DFT results

Formula; Symmetry; Case; Method; Remark; Lattice thermal conductivity at 300 K with a boundary scattering length of 20 nm [W/m·K]; Lattice thermal conductivity at 300 K with a boundary scattering length of 100 nm [W/m·K]; Lattice thermal conductivity at 300 K with a boundary scattering length of 1000 nm [W/m·K]
4H-SiC; P63mc; Br on C's site, 4H polytype, hexagonal (h) C site, charge +3, no free-carrier scattering, 1e20 defects/cm³, averaged over directions; PBEsol (partly with r2SCAN force constants) + T-matrix and Boltzmann transport; "the same calculation in r2SCAN missed its lab check on dopants that give free carriers; the defect's scattering is probably a little low; from a small supercell, whose images affect the defect strongly"; 23.4; 46.4; 75.4